Formula & Case & Method & Remark & Arrhenius activation energy for reaction from the adsorbed state (250 °C) [eV] & lg(k/s⁻¹) for the reaction starting from the adsorbed state, 250 °C & log10 of the reverse rate constant in s⁻¹ at 250 °C & lg(rf / s⁻¹) per site, reverse reaction excluded, T = 250 °C \\
\hline
amorphous HfO2 with 6.7 OH per nm² & reaction O-H* + Mo(PhEt)2 → O-Mo(PhEt)(PhEt·H)* (Mo(PhEt)2 = bis(ethylbenzene)molybdenum), 1.19 nm² cell, gas at 10 Pa & transition-state theory on ωB97M-V//r²SCAN+rVV10 & r2SCAN+rVV10 missed its lab check on sticking probabilities; a lower path may exist; crowded by its periodic images; one patch of a glass that a learned potential made & 1.95 & -6.9 & 0.2 & -7.2 \\